{"compound": "Rh3P2", "space_group": "P-4m2", "method": "DFT (r2SCAN)", "heat of formation [eV per atom]": -0.8}
{"compound": "B9 Co1 N9", "space_group": "R3m", "method": "DFT (r2SCAN)", "heat of formation [eV per atom]": -1.1}
{"compound": "silver zinc gallium sulfide Ag2ZnGaS4", "space_group": "I-4", "method": "DFT (r2SCAN)", "heat of formation [eV per atom]": -0.5}
{"compound": "lanthanum manganese silicide LaMnSi2", "space_group": "Cmcm", "method": "DFT (PBE)", "heat of formation [eV per atom]": -0.6}
{"compound": "tantalum tungsten carbide TaW3C", "space_group": "P4/nmm", "system": "spin polarization neglected", "method": "DFT (r2SCAN)", "heat of formation [eV per atom]": -0.2}
{"compound": "chromium niobium vanadium oxide CrNbV2O8", "space_group": "Cm", "method": "r²SCAN+U", "heat of formation [eV per atom]": -2.6}
{"compound": "potassium copper selenide KCuSe", "space_group": "I4/m", "method": "DFT (r2SCAN)", "heat of formation [eV per atom]": -0.8}
{"compound": "K2PdBi2 intermetallic", "space_group": "Cmcm", "system": "spin polarization neglected", "method": "DFT (PBE)", "heat of formation [eV per atom]": -0.3}